crystal; symmetry; method; result
Na3ScU2N6; C2/m; r2SCAN; "mean Bader basin volume (Na) 8.8 Å³; mean Bader basin volume (Sc) 9.6 Å³; mean Bader basin volume (U) 15.4 Å³; mean Bader basin volume (N) 16.8 Å³"
ZrNb2Ru; Immm; r2SCAN; "mean Bader basin volume (Zr) 14.1 Å³; mean Bader basin volume (Nb) 17.4 Å³; mean Bader basin volume (Ru) 22.1 Å³"
Ag2ZnBr2Cl2; Pmn2_1; r2SCAN+rVV10; "mean Bader basin volume (Ag) 22.5 Å³; mean Bader basin volume (Zn) 12.9 Å³; mean Bader basin volume (Br) 33.3 Å³; mean Bader basin volume (Cl) 28.6 Å³"
KLiInF5; C2/c; r2SCAN; "mean Bader basin volume (K) 20.1 Å³; mean Bader basin volume (Li) 3.1 Å³; mean Bader basin volume (In) 11.1 Å³; mean Bader basin volume (F) 17.6 Å³"
K3Bi2PuTe6; C2/m; r2SCAN+rVV10; "mean Bader basin volume (K) 22.6 Å³; mean Bader basin volume (Bi) 26.6 Å³; mean Bader basin volume (Pu) 23.8 Å³; mean Bader basin volume (Te) 48.9 Å³"
C10H8CdCl2N2; Pban; r2SCAN+rVV10; "mean Bader basin volume (N) 13.6 Å³; mean Bader basin volume (H) 6.1 Å³; mean Bader basin volume (Cd) 15.3 Å³; mean Bader basin volume (C) 10.7 Å³; mean Bader basin volume (Cl) 30.6 Å³"
TaC2H6SeCl5; Cmc2_1; r2SCAN+rVV10; "mean Bader basin volume (Ta) 11.2 Å³; mean Bader basin volume (C) 11.4 Å³; mean Bader basin volume (H) 6.3 Å³; mean Bader basin volume (Se) 27.5 Å³; mean Bader basin volume (Cl) 30.7 Å³"
GdMgPd; P-62m; r2SCAN; "mean Bader basin volume (Gd) 20.1 Å³; mean Bader basin volume (Mg) 8.3 Å³; mean Bader basin volume (Pd) 37.6 Å³"
chromium diantimonide; Pnnm; r2SCAN; "mean Bader basin volume (Cr) 13.2 Å³; mean Bader basin volume (Sb) 28.5 Å³"
Sr2Au4In3; Cmce; r2SCAN; "mean Bader basin volume (Sr) 19.3 Å³; mean Bader basin volume (Au) 28.9 Å³; mean Bader basin volume (In) 21.2 Å³"
Pd9CuAu2; P4/mmm; r2SCAN; "mean Bader basin volume (Pd) 15.1 Å³; mean Bader basin volume (Cu) 11.2 Å³; mean Bader basin volume (Au) 17.1 Å³"
Ni2As; P4/nmm; r2SCAN; "mean Bader basin volume (Ni) 10.8 Å³; mean Bader basin volume (As) 15.6 Å³"